{"formula": "ZrTiSiGe", "sg": "Pm, No. 6", "xc": "PET-OMat-S (machine-learned potential)", "lowest zone-centre optic mode frequency (negative when imaginary) [1/cm]": 119.3}
{"formula": "BaAgVTe3", "sg": "P21/m", "xc": "PBEsol", "lowest zone-centre optic mode frequency (negative when imaginary) [1/cm]": 38.03}
{"formula": "V5Se2S2", "sg": "C2/m, No. 12", "xc": "PET-OMat-S (machine-learned potential)", "lowest zone-centre optic mode frequency (negative when imaginary) [1/cm]": 121.1}
{"formula": "Zr3NO", "sg": "R-3, No. 148", "xc": "MACE-MPA-0 (machine-learned potential)", "lowest zone-centre optic mode frequency (negative when imaginary) [1/cm]": 129.6}